When an O atom (bonded to 3 Al at 1.76 to 1.85 Å; 5.2 Å into the amorphous Al2O3 from the interface at the Ga face (0001) of GaN) in a stack of Al2O3/GaN(0001) is calculated with HSE06 ΔSCF (remark: atoms' shifts narrowly missed their lab check; one small model of the interface; the glass has partly ordered), the ΔEB(O 1s) referenced to the average line position inside the a-Al2O3 layer is -0.07 eV.
We ran rev-vdW-DF2 on an adlayer of CN on Si-terminated ZrSi2(021) (axes c < a < b) (0.92 nm² cell) (remark: the surface itself rearranges; lies above a mixture of thinner and denser layers in rev-vdW-DF2) and found that its WF at 7.6 per nm² is 5.98 eV, its adsorbate Bader charge, averaged over the adlayer, at 7.6 adsorbates/nm² is -1.52 e, its WF at 9.8 per nm² is 6.59 eV and its adsorbate Bader charge, averaged over the adlayer, at 9.8 adsorbates/nm² is -1.71 e.
We ran harmonic transition-state theory on RPBE//rev-vdW-DF2 on the reaction Ti(N(CH3)2)2Cl* → Ti(N(CH3)2)2* + Cl* on Al-terminated Al3Ti(110) and found that its log10 of the forward rate constant in s⁻¹ at 200 °C is 8.9, its log10 of the forward rate constant in s⁻¹ at 300 °C is 9.6, its log10 of the forward rate constant in s⁻¹ at 400 °C is 10.1 and its 300 °C reverse rate constant per site at unit coverages, log10(k/s⁻¹) is 10.8.
When the reaction Zr-O + NH3 → Zr-NH2 + H-O of one molecule with one Zr-O bond in non-crystalline ZrO2 (at a typical 2.04 Å bond making Zr–O–Zr angles of 106° and 142°, target Zr bonded to 6 O, leaving O to 3 Zr) is calculated with PBE0-D3(BJ) on r2SCAN+rVV10 geometries (remark: a learned potential made the glass; the molecule splits at another bond first; the attacked bond doesn't fully break), the calculated zone-center band gap of the reacted supercell is 5.52 eV.
We ran r2SCAN-D4/SMD//B3LYP-D4 with no outer waters on the aqueous conversion of [Cu(CH2N5)2(H2O)3] (square pyramidal, doublet, ligand bound by 2 ring N) to [Cu(CH2N5)2(H2O)4] (octahedral, doublet, ligand bound by 2 ring N) (balanced by liquid water; ligand, in any protonation state: 5-aminotetrazolate) (remark: not checked against measurements) and found that its standard Gibbs energy difference (products − reactants) at 25 °C is 7.3 kJ mol⁻¹.
We ran r2SCAN-D4//ωB97X-D3(BJ) on gaseous Ni(dmap) (name: (1-dimethylamino-2-propoxo)nickel) (remark: not checked against measurements) and found that its IE_v is 6.31 eV, its IP_ad is 6.16 eV and its vertical electron affinity is 0.37 eV.
We ran DFT-PBEsol on rutile TiO2 with 1 Ge for Ti in 8 formula units ((110) film at -2% biaxial strain, space group C2/m, the ideal rutile cell's axes a ≤ b) (remark: not checked against measurements; for one orientation of the dopants) and found that its unit cell parameter a is 4.562 Å, its b-axis lattice constant is 4.562 Å, its lattice constant c is 2.878 Å, its volume per formula unit is 29.93 Å^3 and its maximum deviation of the cell angles from 90° is 2.2 °.
When HfCl4 adsorbed on a full inhibitor layer of bis(dimethylamino)dimethylsilane (bound by SiMe2(NMe2)2 + H* → SiC4H12N* + C2H7N; 1.8 per nm²) on amorphous Al2O3 with 7.2 OH/nm² (simulation cell cross-section 1.11 nm²) is calculated with transition-state theory on r2SCAN+rVV10 (remark: not checked against measurements; one patch of a glass that a learned potential made; the slab has a lower form; with estimated vibrations), the Arrhenius activation energy for molecular desorption (250 °C) is 1.37 eV, the lg(A/s⁻¹) for desorption of the undissociated molecule, T = 250 °C is 18.7, the log10[k_des,mol (s⁻¹)] at 150 °C is 2.3, the log10[k_des,mol (s⁻¹)] at 250 °C is 5.5 and the log10[k_des,mol (s⁻¹)] at 350 °C is 7.6.
We ran DFT (r2SCAN) on Sc in an interstitial position (Sc(i)) in Si (total magnetic moment 0 μB for q = +3 and 1 μB for q = +2) (remark: one charge would lose its carrier to a band; this method missed its lab check) and found that its charge-state transition level (3+/2+) referenced to the VBM is -0.10 eV and its charge-state transition level (3+/2+) under the CBM is 0.87 eV.
When the gas-phase dissociative ionization e⁻ + HfCp(NMe2)3 → HfCp(NMe2)2⁺ + NMe2 + 2 e⁻ is calculated with r2SCAN-D4//ωB97X-D3(BJ) (remark: not checked against measurements), the thermochemical threshold at 0 K is 8.92 eV.
When H_i in a-In-Ga-Zn-O (In:Ga:Zn = 3:1:1) (168-atom cell, configuration 6) is calculated with DFT (r2SCAN) (remark: a learned potential made the glass; not checked against measurements; the RPA puts such levels lower in energy; the trap may ionise in a larger cell), the thermodynamic (+1/-1) level measured downwards from the conduction band minimum, with the site optimized separately for each charge state is -0.88 eV.
When an In vacancy (V(In)) in monoclinic InGaZnO4 (P2/m, #10) (Ga and Zn ordered in rows, charge -2, spin 1/2, on the In site with 6 O at a mean 2.19 Å, about Cs symmetry, nucleus: In with 6 O at 2.11 to 2.29 Å, 3.97 Å from the atom with the most spin, mean of 2 alike) is calculated with hybrid DFT (HSE06) (remark: the isotropic part lacks core polarization), the A_iso(¹¹⁵In) is -2.97 MHz and the axial component of the ¹¹⁵In hyperfine tensor, (A∥ − a_iso)/2 is 0.25 MHz.